With DD-PBE0 on HSE06 geometries, we obtain for an oxygen self-interstitial neighboring an oxygen self-interstitial (O_i–O_i) in hexagonal La2O3 (charge -1, spin 1/2, about C1 symmetry, nucleus: La with 7 O at 2.32 to 2.78 Å, 4.81 Å from the atom with the most spin) (remark: this charge is never the stable one; the isotropic part lacks core polarization) an isotropic hyperfine constant a_iso of ¹³⁹La of 44.9 MHz and an anisotropic ¹³⁹La hyperfine coupling constant b (A∥ = a + 2b) of 7.55 MHz.